intermetallic Fe₉Ni₂Pt₅ [P4/mmm] | r2SCAN meta-GGA | magnetization M: 1.93 Bohr magnetons per atom
MnGaAlTe4 [P-1] | r2SCAN+rVV10 | bulk modulus: 19 GPa